* FeVO$_{4}$ (ferric vanadate) (Imma), neutral Fe monovacancy, 24-atom host supercell: LDA (remark: doubtful: the moment doesn't fit the electron count, so bands are partly filled on this k-mesh) net μ$_{spin}$ per cell 4.285 Bohr magnetons, maximum site-projected spin moment 2.396 Bohr magnetons
* hexagonal delafossite CuScO$_{2}$, Mo atom occupying a Sc lattice site, 1-in-8 replacement: r²SCAN net μ$_{spin}$ per cell 3 Bohr magnetons
* L12 SnPt$_{3}$ (Pm-3m), Ru atom occupying a Sn lattice site, 1-in-8 replacement: r²SCAN (remark: doubtful) net μ$_{spin}$ per cell 5.187 Bohr magnetons
* SnHfS$_{3}$Se (Imm2), P atom occupying a S lattice site (site 1 of 3), 1-in-12 replacement: SCAN (remark: doubtful) net μ$_{spin}$ per cell 0.333 Bohr magnetons, maximum site-projected spin moment 0.099 Bohr magnetons
* AgF$_{2}$H (R-3m), neutral Ag monovacancy, 32-atom host supercell: r²SCAN (remark: doubtful: the moment doesn't fit the electron count, so bands are partly filled on this k-mesh) net μ$_{spin}$ per cell 0.864 Bohr magnetons, maximum site-projected spin moment 0.214 Bohr magnetons
* MgCdZn2Te4 (Pm), neutral Zn vacancy (site 1 of 2), 32-atom cell: DD-r2SCANH (remark: doubtful) net μ$_{spin}$ per cell 2 Bohr magnetons
* Pb$_{2}$ZrTiO$_{6}$ (PZT 50/50) (Pmm2), F atom occupying an O lattice site (next to 2 Ti), x_F = 8.33%: optB88-vdW net μ$_{spin}$ per cell 0.958 Bohr magnetons, maximum site-projected spin moment 0.696 Bohr magnetons
* NiFe$_{15}$ (Pm-3m), neutral Fe monovacancy (site 1 of 4), 32-atom host supercell: GGA-PBEsol (remark: doubtful) net μ$_{spin}$ per cell 66.08 Bohr magnetons